First-principles data

rhombohedral Al2O3(0001)/Ge2Sb2Te5(0001) heterojunction / r2SCAN+rVV10 with HSE06 band edges / valence band offset of Al2O3 with respect to Ge2Sb2Te5 -2.78 eV / conduction band offset of Al2O3 with respect to Ge2Sb2Te5 5.08 eV
Fm-3m SrS(100) on P-3m1 Hf2N2S(0001) / r2SCAN+rVV10 with HSE06 band edges / valence band offset of SrS with respect to Hf2N2S -1.04 eV / conduction band offset of SrS with respect to Hf2N2S 0.630 eV
Pnma CaTiO3(100) on Pm-3m SrTiO3(110), fit 3 / r2SCAN+rVV10 with HSE06 band edges / valence band offset of CaTiO3 with respect to SrTiO3 -0.525 eV / conduction band offset of CaTiO3 with respect to SrTiO3 0.0661 eV
P-6c2 BaTiSi3O9(0001) on I4/mmm Ba2ZnN2(110) / r2SCAN+rVV10 with HSE06 band edges / valence band offset of BaTiSi3O9 with respect to Ba2ZnN2 -3.11 eV / conduction band offset of BaTiSi3O9 with respect to Ba2ZnN2 0.772 eV
Li3PO4(100)/4H SiC(10-10) heterojunction / r2SCAN+rVV10 with HSE06 band edges / valence band offset of Li3PO4 with respect to SiC -3.11 eV / conduction band offset of Li3PO4 with respect to SiC 1.71 eV
SnF4(001)/BaWO4(001) heterojunction / r2SCAN+rVV10 with HSE06 band edges / valence band offset of SnF4 with respect to BaWO4 -4.48 eV / conduction band offset of SnF4 with respect to BaWO4 -5.15 eV
LiF(100)/Bi2MoO6(100) heterojunction, lattice match 2 / r2SCAN+rVV10 with HSE06 band edges / valence band offset of LiF with respect to Bi2MoO6 -2.49 eV / conduction band offset of LiF with respect to Bi2MoO6 6.31 eV
MgBr2(0001)/Ho2O2Se(0001) heterojunction / r2SCAN+rVV10 with HSE06 band edges (remark: 4f levels left out) / valence band offset of MgBr2 with respect to Ho2O2Se -3.56 eV / conduction band offset of MgBr2 with respect to Ho2O2Se -1.06 eV
NaCl(100)/RbO(011) heterojunction / r2SCAN+rVV10 with HSE06 band edges / valence band offset of NaCl with respect to RbO -3.97 eV / conduction band offset of NaCl with respect to RbO -0.780 eV
CdCl2(0001)/MgSiAs2(110) heterojunction / r2SCAN+rVV10 with HSE06 band edges / valence band offset of CdCl2 with respect to MgSiAs2 -3.46 eV / conduction band offset of CdCl2 with respect to MgSiAs2 -0.357 eV
Fm-3m Na2S(110) on F-43m GaP(110), fit 2 / r2SCAN+rVV10 with HSE06 band edges / valence band offset of Na2S with respect to GaP -1.74 eV / conduction band offset of Na2S with respect to GaP -0.364 eV
AlF3(01-12)/Zr3GeO8(001) heterojunction / r2SCAN+rVV10 with HSE06 band edges / valence band offset of AlF3 with respect to Zr3GeO8 -1.97 eV / conduction band offset of AlF3 with respect to Zr3GeO8 3.06 eV